DFT results

r²SCAN+rVV10 predicts that a surface Si atom (bonded to 3 Si, and to I of the adsorbate; 1.9 Å below the adsorbate-free surface's top heavy atom) beside reacted HfI4 (split into ClHfI3 (with Cl from the slab, with no bond to the surface) and I (on Si)) on silicon (100) surface in the 2×1 reconstruction with one chlorine atom bonded to each dimer atom (areal coverage of 0.85 per square nanometer) (remark: other products may be lower) has a minimum Si–Si bond length of 2.36 Å, a maximum bond distance r_max(Si–Si) of 2.42 Å and a substrate–adsorbate bond distance d(Si–I) of 2.45 Å.